First-principles data

compound	symmetry	case	method	remark	result	measured
AlBN2	P3m1	-2.25% uniaxial strain along [1-100]	DFT (r2SCAN)	-	hole conductivity effective mass (directional harmonic mean) 0.833 m_0	-
HfSiSe₄	I4₁/amd	-	DFT (PBEsol)	-	hole conductivity effective mass (directional harmonic mean) 0.831 m_0	-
cubic perovskite cesium calcium fluoride	-	-	PBE+D3(BJ)	doubtful	hole conductivity effective mass (directional harmonic mean) 3.652 m_0	-
zinc-blende ZnTe	-	1.5 GPa	GLLB-SC	-	hole conductivity effective mass (directional harmonic mean) 0.217 m_0	ZnTe (zincblende, F-43m) at ambient pressure: hole mass 0.6 m_e
B3 zinc oxide	-	+2% (001) biaxial strain, out-of-plane dimension fixed	DFT (r2SCAN)	-	hole conductivity effective mass (directional harmonic mean) 0.473 m_0; E_strain 8.846 meV per atom; mean in-plane stress (negative in compression) 5.811 GPa	unstrained ZnO (wurtzite, P63mc): hole mass 0.6 m_e (298 K)
InAl₂PAs₂	P3m1	using the GaAl₂PAs₂ cell parameters	DFT (PBEsol)	-	hole conductivity effective mass (directional harmonic mean) 0.230 m_0	-
zinc-blende boron phosphide	F4̄3m	6 GPa	DFT (PBE)	-	hole conductivity effective mass (directional harmonic mean) 0.282 m_0	-
GeSiC₂	R3m	-	GFN1-xTB (tight binding)	-	hole conductivity effective mass (directional harmonic mean) 0.475 m_0	-
wurtzite boron arsenide	P6₃mc	-	DFT (PBEsol)	-	hole conductivity effective mass (directional harmonic mean) 0.296 m_0	-
zinc-blende ZnSe	-	-	DFT (PBEsol)	-	hole conductivity effective mass (directional harmonic mean) 0.217 m_0; shear modulus (VRH average) 28.72 GPa; polycrystalline Young's modulus (Hill) 75.18 GPa; c11 89.27 GPa; c12 53.72 GPa	hole mass 0.6 m_e (zincblende, 300 K), shear modulus 29 GPa (polycrystal, 298 K), Young's modulus 70 GPa, C11 80.96 GPa (cubic, single crystal, 298 K, constant E), C12 50.6 GPa (zinc blende)
rock-salt silver chloride	Fm3̄m	-	DFT (LDA)	-	hole conductivity effective mass (directional harmonic mean) 0.579 m_0	-
Y2ScInN4	R-3m	-	DFT (LDA)	-	hole conductivity effective mass (directional harmonic mean) 0.541 m_0	-
BaMg₂As₂	P3̄m1	using the BaMg₂Sb₂ cell parameters	DFT (PBE)	-	hole conductivity effective mass (directional harmonic mean) 0.207 m_0	-
zinc-blende SiGe	F4̄3m	-	DFT (PBEsol)	-	hole conductivity effective mass (directional harmonic mean) 0.144 m_0	-
wurtzite AlN	P63mc	-2% biaxial strain in the (0001) plane	DFT (LDA)	-	hole conductivity effective mass (directional harmonic mean) 0.873 m_0	-
BNO₄	I4̄	-	DFT (r2SCAN)	doubtful	hole conductivity effective mass (directional harmonic mean) 2.673 m_0	-